Compound & Case & Theory & Shortest Ni-O distance (center to ligand) [Å] & Longest Ni-O distance (center to ligand) [Å] & Smallest O-Ni-O angle [degrees] & Largest O-Ni-O angle [degrees] \\
\hline
gaseous Ni(O2CH)2⁻ & doublet, anion of: bis(formato)nickel & ωB97X-D3(BJ) & 2.152 & 2.167 & 62 & 180 \\